Simulation summary

We ran LAK on Ca2TiPtO6 (space group #87) (remark: doubtful: it includes the strain energy of another functional's geometry) and found that its ΔHf is -2.62 eV/atom.
When V4Mo3W (space group #69) is calculated with r2SCAN, the ΔHf is -0.09 eV/atom.